2×1 reconstructed Si₀.₅Ge₀.₅(100) surface, each dimer atom bearing one H, with O added at a density of 0.8 per square nanometre, recoil ejection of SiHO from the surface, kick along the outward normal to the group SiHO as a whole with ligands that it shared with its neighbours, which has 1 Si-Si, 1 Si-Ge and 1 O-Si bonds to the surface and whose Si lies 1.38 Å below the highest atom, 1.22 nm² cell at 0 K, one trajectory after a recoil of 10.59 eV
functional: r²SCAN molecular dynamics
peak restoring force F_max on SiHO: 5.49 eV/Å
SiHO height relative to its initial position at maximum force: 0.790 Å
off-normal angle of the SiHO trajectory as it gets clear of the surface: 45 °
surface-parallel component of the SiHO translational energy at escape: 0.82 eV
rovibrational kinetic energy of SiHO as it clears the surface: 0.29 eV
substrate kinetic energy as SiHO escapes from the surface: 1.08 eV